| crystal | case | theory | remark | result |
|---|---|---|---|---|
| amorphous In-Ga oxide (In:Ga = 2:1) | O atom (neighbours Ga at 2.04 Å (which has 5 O), In at 2.07 Å (5 O), In at 2.24 Å (4 O), In at 2.27 Å (5 O); 2.57 Å from the defect) at an O vacancy holding one H (charge -1; as H on metal; the missing O was bonded to 4 In; nearest metals In at 2.1 Å, In at 2.2 Å, In at 2.3 Å, In at 2.4 Å and Ga at 2.7 Å) | r2SCAN ΔSCF | not checked against measurements; a learned potential made the glass; it may ionize in a larger cell; metals trap two of the electrons, and in HSE06 such forms are almost never as stable as charge +1; without the cell's charged background, about 0.2 eV higher per unit of positive charge | core-level O 1s binding-energy shift (relative to its element's mean in the defect-free film) -0.04 eV |
| monoclinic HfO2(010) between TiN(001) electrodes | O atom (bonded to 3 Hf at 2.02 to 2.26 Å; 2.4 Å from the defect's centre; 4.5 Å into the monoclinic HfO2(010) from the electrode's outer plane) at an O vacancy (4.4 Å into the monoclinic HfO2(010) from the electrode's outer plane) in a stack | r2SCAN ΔSCF | atoms' shifts narrowly missed their lab check; one small model of the interface; the stack has a lower, rebuilt form; the shift's zero is unsure by a few tenths of an eV | core-level O 1s binding-energy shift (relative to the mean line 3 to 5.5 Å from the metal in the monoclinic HfO2(010) without the defect) -0.26 eV |